CHNH2* fragmentation step giving NH2* + CH* on an Ru(10-11) slab by rev-vdW-DF2 (remark: not checked against measurements) => surface reaction energy ΔE, each adsorbate in its own cell -1.27 eV